Computed values

diamond (carbon), Be interstitial, at the global minimum of its migration energy profile by hybrid DFT (HSE06) (remark: the same calculation in r2SCAN missed its lab check) => relaxation volume (charge +2, Fermi level at the valence band top) 6.1 Å³, relaxation volume (charge +2, Fermi level at the conduction band bottom) 7.8 Å³
polar orthorhombic hafnium dioxide (space group Pca2$_1$), defect pair of C replacing O and C replacing O, lowest-energy configuration for each charge state by DD-r2SCAN (remark: not checked against measurements) => relaxation volume (charge +2, Fermi level at the valence band top) 8.5 Å³, relaxation volume (charge +2, Fermi level at the conduction band bottom) 12.2 Å³, slope of the formation energy with tensile biaxial strain in the (001) plane (charge +2, Fermi level at the valence band top) -336 meV/%, slope of the formation energy with tensile strain under uniaxial stress along [100] (charge +2, Fermi level at the valence band top) -136 meV/%
argutite (germanium oxide), Al interstitial, at the global minimum of its migration energy profile by DFT (r2SCAN) (remark: not checked against measurements) => relaxation volume (charge +3, Fermi level at the valence band top) 16.2 Å³, relaxation volume (charge +3, Fermi level at the conduction band bottom) 40.9 Å³
indium gallium zinc oxide (space group P2/m), defect pair of the O self-interstitial and Al replacing Ga, cations ordered, energetically most favourable configuration at each charge by DFT (r2SCAN) (remark: not checked against measurements) => relaxation volume (charge 0) 6.5 Å³, slope of the formation energy with tensile biaxial strain in the (001) plane (charge 0) -6 meV/%, slope of the formation energy with tensile strain under uniaxial stress along [100] (charge 0) -26 meV/%
monoclinic zirconium oxide (space group P2$_1$/c), defect pair of a H interstitial and an O vacancy defect, lowest-energy configuration for each charge state by DD-r2SCAN (remark: not checked against measurements) => relaxation volume (charge -2, Fermi level at the valence band top) 4.4 Å³, relaxation volume (charge -2, Fermi level at the conduction band bottom) 3.8 Å³
RuSi (space group Pm-3m), interstitial F, most stable site, F next to 1 Si, host Si displaced off the lattice sites by DFT (r2SCAN) (remark: rough, from a coarse k-mesh) => relaxation volume 16.6 Å³
Al$_2$Sc (space group Fd$\bar{3}$m), O interstitial by DFT (r2SCAN) => relaxation volume (192-site supercell) 7.8 Å³, distance from the defect atom to the nearest Al atom 1.84 Å
monoclinic gallia, defect pair of a Ga vacancy defect and Ge replacing Ga, lowest-energy configuration for each charge state by hybrid DFT (HSE06) (remark: not checked against measurements) => relaxation volume (charge -2, Fermi level at the valence band top) 0.3 Å³, relaxation volume (charge -2, Fermi level at the conduction band bottom) -14.5 Å³, slope of the formation energy with tensile biaxial strain in the (001) plane (charge -2, Fermi level at the valence band top) 104 meV/%, slope of the formation energy with tensile strain under uniaxial stress along [100] (charge -2, Fermi level at the valence band top) -89 meV/%
HfZrO4 (space group Pc), C on O's site next to F on O's site, an ordered alloy, in its lowest form at each charge by DFT (r2SCAN) (remark: not checked against measurements) => relaxation volume (charge -2, Fermi level at the valence band top) 10.1 Å³, relaxation volume (charge -2, Fermi level at the conduction band bottom) 5.9 Å³
quartz (silicon(IV) oxide) (space group P3$_2$21), defect pair of C replacing O and B replacing Si, lowest-energy configuration for each charge state by DD-r2SCAN (remark: not checked against measurements) => relaxation volume (charge +1, Fermi level at the valence band top) -19.0 Å³, relaxation volume (charge +1, Fermi level at the conduction band bottom) 1.7 Å³, slope of the formation energy with tensile biaxial strain in the (001) plane (charge +1, Fermi level at the valence band top) 177 meV/%, slope of the formation energy with tensile strain under uniaxial stress along [100] (charge +1, Fermi level at the valence band top, minimum over orientations) 31 meV/%, slope of the formation energy with tensile strain under uniaxial stress along [100] (charge +1, Fermi level at the valence band top, maximum over orientations) 162 meV/%
α-aluminium oxide, defect pair of an Al vacancy defect and N replacing O, lowest-energy configuration for each charge state by DD-r2SCAN (remark: not checked against measurements) => relaxation volume (charge -3, Fermi level at the valence band top) 8.7 Å³, relaxation volume (charge -3, Fermi level at the conduction band bottom) -15.5 Å³
CuAu-I ordered InGaAs$_2$, defect pair of a H interstitial and an As vacancy defect, chemically ordered alloy, most stable configuration at every charge state by DFT (r2SCAN) (remark: not checked against measurements) => relaxation volume (charge +2, Fermi level at the valence band top) 8.5 Å³, relaxation volume (charge +2, Fermi level at the conduction band bottom) 39.3 Å³, slope of the formation energy with tensile biaxial strain in the (001) plane (charge +2, Fermi level at the valence band top) -79 meV/%, slope of the formation energy with tensile strain under uniaxial stress along [100] of the tetragonal cell (charge +2, Fermi level at the valence band top, minimum over orientations) -103 meV/%, slope of the formation energy with tensile strain under uniaxial stress along [100] of the tetragonal cell (charge +2, Fermi level at the valence band top, maximum over orientations) 25 meV/%